Calculated properties

Formula & Symmetry & System & Functional & Remark & Electron effective mass [electron masses] \\
\hline
SnGe3Si2N8 & Pm, monoclinic & (001) plane strained biaxially by +0.5% & LDA & - & 0.33 \\
Ba2SnTiO6 & P4/mmm & - & PBE & - & 0.66 \\
SiGe5N8 & Cc & -2.4% biaxial strain in the (001) plane & PBE & - & 0.33 \\
MgZn5Se3Te3 & P3m1 & +3.38% shear strain between [11-20] and [0001] & vdW-DF-cx & doubtful: the differences between the cells may be largely numerical noise or rounding & 0.12 \\
GeSi4C5 & Imm2, orthorhombic & - & GFN1-xTB (tight binding) & - & 0.40 \\
Ga5AlP6 & P3m1 & +1% uniaxial strain along [1-100], other dimensions held & GLLB-SC & - & 0.19 \\
GeSi2 & C2/m, monoclinic & uniaxial strain ε = +3% along [100] & PBE & doubtful: the gap is so narrow that the bands may be inverted & 0.19 \\
CSiO4 & I-4, tetragonal & - & SCAN & - & 0.54 \\
Ba3HfZr2O9 & Cmmm, orthorhombic & (001) plane strained biaxially by +3% & LAK & - & 0.54 \\
Hf3ZrS6Se2 & Pm, monoclinic & (001) plane strained biaxially by +3% & r2SCAN+rVV10 & - & 0.63 \\
Al6MoO12 & R-3, rhombohedral & - & LDA & doubtful & 6.09 \\
ScTaO4 & Cmmm, orthorhombic & - & PBEsol & doubtful & 0.82 \\
Pb2ZrTiO6 & P4/mmm & - & PBEsol & - & 0.26 \\
InGaAlAs3 & P3m1, trigonal & - & mBJ & - & 0.10 \\
P2TeO8 & C2/m, monoclinic & - & PBE+D3(BJ) & - & 0.70 \\
GeZrO4 & Cmmm, orthorhombic & - & PBEsol & - & 0.37 \\
La2TaNbO8 & P2, monoclinic & with the lattice vectors of Lu2TaNbO8 & PBEsol & - & 1.77 \\
TlO4I & F-43m, cubic & - & PBEsol & - & 1.37 \\
Zn2Ta2O7 & Fd-3m, cubic & - & PBEsol & - & 0.28 \\
Sr3ReH7 & P63/mmc & +3% uniaxial strain along [0001], other dimensions held & AM05 & - & 0.96 \\
Sc2InGaAl2N6 & P1, triclinic & - & PBEsol & doubtful & 0.68 \\
LaScS3 & Pnma, orthorhombic & (010) plane strained biaxially by -1.5% & PBEsol & doubtful & 0.68 \\
Al3B5N8 & Cm, monoclinic & uniaxial strain ε = +2% along [100] & optB88-vdW & - & 0.42 \\
InScSi2O7 & C2, monoclinic & - & r2SCAN & - & 0.55 \\